{"compound": "Y2Pd3Al5", "space_group": "Ibam", "method": "r²SCAN", "volume-normalized absorption cross section of a small nanosphere in water (400–700 nm) [μm²/μm³]": 19, "volume-normalized absorption cross section of a small nanosphere in water (700–1350 nm) [μm²/μm³]": 5.7}
{"compound": "Mg-Ag-Au-Ga compound MgAgAuGa", "space_group": "No. 216", "method": "r²SCAN", "volume-normalized absorption cross section of a small nanosphere in water (400–700 nm) [μm²/μm³]": 10, "volume-normalized absorption cross section of a small nanosphere in water (700–1350 nm) [μm²/μm³]": 5.6}
{"compound": "Ti-Fe-In compound Ti3Fe2In", "space_group": "No. 123", "method": "r²SCAN", "volume-normalized absorption cross section of a small nanosphere in water (400–700 nm) [μm²/μm³]": 12, "volume-normalized absorption cross section of a small nanosphere in water (700–1350 nm) [μm²/μm³]": 4.7}
{"compound": "ZnTi4SbN2", "space_group": "No. 187", "method": "r²SCAN", "volume-normalized absorption cross section of a small nanosphere in water (400–700 nm) [μm²/μm³]": 17, "volume-normalized absorption cross section of a small nanosphere in water (700–1350 nm) [μm²/μm³]": 4.9}
{"compound": "Sr3PtCu", "space_group": "P21/m", "method": "r²SCAN", "volume-normalized absorption cross section of a small nanosphere in water (400–700 nm) [μm²/μm³]": 30, "volume-normalized absorption cross section of a small nanosphere in water (700–1350 nm) [μm²/μm³]": 11}
{"compound": "Sc6PSe5", "space_group": "No. 12", "method": "r²SCAN", "volume-normalized absorption cross section of a small nanosphere in water (400–700 nm) [μm²/μm³]": 23, "volume-normalized absorption cross section of a small nanosphere in water (700–1350 nm) [μm²/μm³]": 12}
{"compound": "BaMg2CoH8 (barium magnesium cobalt hydride)", "space_group": "No. 164", "method": "r²SCAN", "volume-normalized absorption cross section of a small nanosphere in water (400–700 nm) [μm²/μm³]": 6.3, "volume-normalized absorption cross section of a small nanosphere in water (700–1350 nm) [μm²/μm³]": 29}
{"compound": "YAg2Sn3Se6 (yttrium silver tin selenide)", "space_group": "No. 12", "method": "r²SCAN+rVV10", "volume-normalized absorption cross section of a small nanosphere in water (400–700 nm) [μm²/μm³]": 6.7, "volume-normalized absorption cross section of a small nanosphere in water (700–1350 nm) [μm²/μm³]": 3.3}
{"compound": "La4BBr5", "space_group": "No. 12", "method": "r²SCAN+rVV10", "volume-normalized absorption cross section of a small nanosphere in water (400–700 nm) [μm²/μm³]": 13, "volume-normalized absorption cross section of a small nanosphere in water (700–1350 nm) [μm²/μm³]": 11}
{"compound": "Ba2AgTe (barium silver telluride)", "space_group": "No. 63", "method": "r²SCAN+rVV10", "volume-normalized absorption cross section of a small nanosphere in water (400–700 nm) [μm²/μm³]": 16, "volume-normalized absorption cross section of a small nanosphere in water (700–1350 nm) [μm²/μm³]": 14}
{"compound": "MgAu2Bi", "space_group": "P4/mmm", "method": "r²SCAN", "volume-normalized absorption cross section of a small nanosphere in water (400–700 nm) [μm²/μm³]": 11, "volume-normalized absorption cross section of a small nanosphere in water (700–1350 nm) [μm²/μm³]": 4.0}
{"compound": "Li-Pd-Au-Cd compound Li2PdAuCd4", "space_group": "No. 123", "method": "r²SCAN", "volume-normalized absorption cross section of a small nanosphere in water (400–700 nm) [μm²/μm³]": 29, "volume-normalized absorption cross section of a small nanosphere in water (700–1350 nm) [μm²/μm³]": 1.6}
{"compound": "Mg-Pd-In compound Mg5Pd4In", "space_group": "No. 123", "method": "r²SCAN", "volume-normalized absorption cross section of a small nanosphere in water (400–700 nm) [μm²/μm³]": 20, "volume-normalized absorption cross section of a small nanosphere in water (700–1350 nm) [μm²/μm³]": 2.8}
{"compound": "CaRhPdAs2 (calcium rhodium palladium arsenide)", "space_group": "No. 119", "method": "r²SCAN", "volume-normalized absorption cross section of a small nanosphere in water (400–700 nm) [μm²/μm³]": 20, "volume-normalized absorption cross section of a small nanosphere in water (700–1350 nm) [μm²/μm³]": 7.7}
{"compound": "Co-Ru-Al compound CoRu2Al3", "space_group": "No. 123", "method": "r²SCAN", "volume-normalized absorption cross section of a small nanosphere in water (400–700 nm) [μm²/μm³]": 22, "volume-normalized absorption cross section of a small nanosphere in water (700–1350 nm) [μm²/μm³]": 7.6}
{"compound": "ordered Hf0.5Ti0.5Ru", "space_group": "No. 225", "method": "r²SCAN", "volume-normalized absorption cross section of a small nanosphere in water (400–700 nm) [μm²/μm³]": 8.0, "volume-normalized absorption cross section of a small nanosphere in water (700–1350 nm) [μm²/μm³]": 3.8}
{"compound": "half-Heusler IrHfAs", "method": "r²SCAN", "volume-normalized absorption cross section of a small nanosphere in water (400–700 nm) [μm²/μm³]": 4.3, "volume-normalized absorption cross section of a small nanosphere in water (700–1350 nm) [μm²/μm³]": 1.4}
{"compound": "Ba-Cu-Ga compound Ba2CuGa7", "space_group": "No. 115", "method": "r²SCAN", "volume-normalized absorption cross section of a small nanosphere in water (400–700 nm) [μm²/μm³]": 13, "volume-normalized absorption cross section of a small nanosphere in water (700–1350 nm) [μm²/μm³]": 5.8}
{"compound": "marcasite CoS2", "method": "r²SCAN", "volume-normalized absorption cross section of a small nanosphere in water (400–700 nm) [μm²/μm³]": 10, "volume-normalized absorption cross section of a small nanosphere in water (700–1350 nm) [μm²/μm³]": 9.8}
{"compound": "Al3IrRhNiZr3", "space_group": "No. 174", "method": "r²SCAN", "volume-normalized absorption cross section of a small nanosphere in water (400–700 nm) [μm²/μm³]": 13, "volume-normalized absorption cross section of a small nanosphere in water (700–1350 nm) [μm²/μm³]": 4.1}
{"compound": "YIrC2", "space_group": "Amm2", "method": "r²SCAN", "volume-normalized absorption cross section of a small nanosphere in water (400–700 nm) [μm²/μm³]": 15, "volume-normalized absorption cross section of a small nanosphere in water (700–1350 nm) [μm²/μm³]": 4.9}
{"compound": "Pd-Pt-Cu compound PdPt2Cu", "space_group": "No. 74", "method": "r²SCAN", "volume-normalized absorption cross section of a small nanosphere in water (400–700 nm) [μm²/μm³]": 15, "volume-normalized absorption cross section of a small nanosphere in water (700–1350 nm) [μm²/μm³]": 2.5}
{"compound": "V-W-Mn compound V4WMn5", "space_group": "No. 123", "method": "r²SCAN", "volume-normalized absorption cross section of a small nanosphere in water (400–700 nm) [μm²/μm³]": 9.9, "volume-normalized absorption cross section of a small nanosphere in water (700–1350 nm) [μm²/μm³]": 5.8}
{"compound": "CrFe2B4 (chromium iron boride)", "space_group": "No. 71", "method": "r²SCAN", "volume-normalized absorption cross section of a small nanosphere in water (400–700 nm) [μm²/μm³]": 13, "volume-normalized absorption cross section of a small nanosphere in water (700–1350 nm) [μm²/μm³]": 4.6}
{"compound": "Ta-Nb-Mo compound Ta4Nb3Mo4", "space_group": "No. 12", "method": "r²SCAN", "volume-normalized absorption cross section of a small nanosphere in water (400–700 nm) [μm²/μm³]": 12, "volume-normalized absorption cross section of a small nanosphere in water (700–1350 nm) [μm²/μm³]": 4.1}
{"compound": "Mg-Pd compound Mg3Pd5", "space_group": "No. 55", "method": "r²SCAN", "volume-normalized absorption cross section of a small nanosphere in water (400–700 nm) [μm²/μm³]": 21, "volume-normalized absorption cross section of a small nanosphere in water (700–1350 nm) [μm²/μm³]": 4.6}
{"compound": "Sr2Pd21As6 (strontium palladium arsenide)", "space_group": "No. 225", "method": "r²SCAN", "volume-normalized absorption cross section of a small nanosphere in water (400–700 nm) [μm²/μm³]": 20, "volume-normalized absorption cross section of a small nanosphere in water (700–1350 nm) [μm²/μm³]": 4.6}
{"compound": "ordered YGe0.25Si0.75", "space_group": "No. 25", "method": "r²SCAN", "volume-normalized absorption cross section of a small nanosphere in water (400–700 nm) [μm²/μm³]": 12, "volume-normalized absorption cross section of a small nanosphere in water (700–1350 nm) [μm²/μm³]": 7.5}
{"compound": "SrMnAl3", "space_group": "Pm-3m", "method": "r²SCAN", "volume-normalized absorption cross section of a small nanosphere in water (400–700 nm) [μm²/μm³]": 11, "volume-normalized absorption cross section of a small nanosphere in water (700–1350 nm) [μm²/μm³]": 4.3}
{"compound": "Ca-Sc-Ti-Ir compound CaScTiIr2", "space_group": "No. 119", "method": "r²SCAN", "volume-normalized absorption cross section of a small nanosphere in water (400–700 nm) [μm²/μm³]": 14, "volume-normalized absorption cross section of a small nanosphere in water (700–1350 nm) [μm²/μm³]": 6.3}
{"compound": "Al2PtIrFe2Mn2", "space_group": "No. 115", "method": "r²SCAN", "volume-normalized absorption cross section of a small nanosphere in water (400–700 nm) [μm²/μm³]": 13, "volume-normalized absorption cross section of a small nanosphere in water (700–1350 nm) [μm²/μm³]": 4.4}
{"compound": "La4Ir2S", "space_group": "C2/m", "method": "r²SCAN", "volume-normalized absorption cross section of a small nanosphere in water (400–700 nm) [μm²/μm³]": 12, "volume-normalized absorption cross section of a small nanosphere in water (700–1350 nm) [μm²/μm³]": 9.7}